crystal; symmetry; system; functional; electron effective mass [mₑ]
MgZn3O4; P3m1; +1% biaxial strain in the (0001) plane; r2SCAN; 0.24
Sn2GeSiO8; Cmm2; -; PBE; 0.22
Ag2BiO3; Pc; -; r2SCAN; 1.81
CdZnW2O8; P2; sheared by +1.5% between the [001] and [010] axes; PBE; 1.66